Calculated properties

Compound & Space group & Case & Theory & Remark & Result \\
\hline
O3TiY & R-3c & - & SevenNet-l3i5 (machine-learned potential) & - & min. optical phonon freq. at Γ (imag. as negative) -134.2 cm^-1 \\
CeLaO3 & P3m1 & +2.4% equibiaxial strain in (0001), other strain components zero & CHGNet 0.3.0 (machine-learned potential) & - & ΔE vs. the undeformed cell 15.32 meV per atom; average of the two in-plane principal stresses (tension taken as positive) 5.712 GPa \\
Si2TiV & P21/m & - & PBE & - & mass density 4.578 g/cm^3; average nearest-neighbor distance ⟨dNN⟩ 2.451 Å; lattice parameter a 4.903 Å; unit-cell edge length b 3.643 Å; cell parameter along the c axis 6.295 Å; β (conventional cell) 91.41 degrees \\
chalcopyrite MgN2Si & I-42d & uniaxial [001] strain of +0.5% & MACE-MPA-0+D3(BJ) (machine-learned potential) & - & cell volume per atom 10.6 Å³ per atom \\
O9Pb3Ti2Zr & P-3m1 & - & MACE-MPA-0 (machine-learned potential) & - & ΔEf -2.48 eV atom⁻¹ \\
O9Pb2SrZr3 & Amm2 & using the CaPb2Zr3O9 cell parameters & PBEsol & - & average nearest-neighbor distance ⟨dNN⟩ 2.110 Å; average nearest-neighbor distance at the 5-coordinate Sr site 2.661 Å \\
spinel Ni3O4 & - & - & PET-OMat-S (machine-learned potential) & without LO-TO splitting & maximum zone-center phonon frequency (no LO-TO splitting) 564 cm^-1 \\
LaN2OTa & Fmmm & - & PBEsol & - & lattice parameter a 7.857 Å; unit-cell edge length b 7.973 Å; cell parameter along the c axis 8.249 Å; mass density 9.354 g/cm^3; average nearest-neighbor distance ⟨dNN⟩ 2.137 Å \\
ordered Cd0.5Zn0.5Te & P3m1 & uniaxial [11-20] strain of -2% & PBE & - & cell volume per atom 32.5 Å³ per atom \\
MgSe2Sr & R-3m & under biaxial strain of -0.75% in the (0001) plane & PBEsol & - & min. optical phonon freq. at Γ (imag. as negative) 117.0 cm^-1 \\
BN & P-6m2 & +1.5% biaxial strain in the (0001) plane & GFN1-xTB (tight binding) & - & min. optical phonon freq. at Γ (imag. as negative) 11.90 cm^-1 \\
ordered CdS0.5Te0.5 & P-4m2 & +1.5% equibiaxial strain in (110), other strain components zero & Stillinger-Weber (force field) & - & min. optical phonon freq. at Γ (imag. as negative) 99.80 cm^-1 \\
Ba2ZrTiO6 & Fm-3m & - & r2SCAN & - & cell volume per atom 13.8 Å³ per atom \\
GeS2Se2Sn & - & two-dimensional (2D) nanosheet & PBEsol & doubtful & me* 0.34 m0 \\
Ta2Mo2TiC5 & I4/mmm & - & SevenNet-l3i5 (machine-learned potential) & - & min. optical phonon freq. at Γ (imag. as negative) 70.49 cm^-1 \\
Li2O & Fm-3m & - & HSE06 & - & computed min. direct gap 7.115 eV \\
cubic O3SnTi & - & - & PBE+U & - & cell volume per atom 12.5 Å³ per atom \\
TaTiW & Imma & uniaxial [001] strain of -3.6% & PBE & - & computed energy band gap 0.00 eV \\
alpha-AlCl4Cu & - & under +4.5% shear between [001] and [110] & PBEsol & - & min. optical phonon freq. at Γ (imag. as negative) 53.22 cm^-1; mean clamped-ion dielectric constant 3.172; directionally averaged long-wavelength refractive index 1.781 \\
AlBN2 & Amm2 & under 0.5 GPa & LDA & doubtful & directionally averaged hole effective mass (harmonic mean) 1.108 m0 \\
InS & P-6m2 & under biaxial strain of +1.5% in the (0001) plane & PBE+D3(BJ) & - & min. optical phonon freq. at Γ (imag. as negative) 24.47 cm^-1 \\
AgCo2Ni2 & R-3m & - & EAM (force field) & - & compression modulus 144 GPa \\
HgZn3Te4 & Amm2 & -3% uniaxial strain along [010] & Stillinger-Weber (force field) & - & ΔE vs. the undeformed cell 4.704 meV per atom; longitudinal stress in uniaxial tension (+) or compression (−) -1.688 GPa \\
PtS2Se2Ti & - & two-dimensional (2D) nanosheet & PBEsol & - & average nearest-neighbor distance ⟨dNN⟩ 2.438 Å; thickness between the outermost atoms 3.175 Å; lattice parameter a 3.515 Å; unit-cell edge length b 5.828 Å; average nearest-neighbor distance at the 6-coordinate Ti site 2.505 Å \\